TS geometry for migration of atomic phosphorus into the NiSi(111) surface terminated by both Ni and Si, b < a < c convention, P at 1.3 atoms/nm², between its ground-state site within 2.15 Å and that between 2.15 and 4.3 Å deep
functional: rev-vdW-DF2
remark: the saddle leads to a state with a displaced host atom
ν_⊥(P) (lower of two modes perpendicular to the path, fixed host): 333 cm⁻¹
ν_⊥(P) (higher of two modes perpendicular to the path, fixed host): 366 cm⁻¹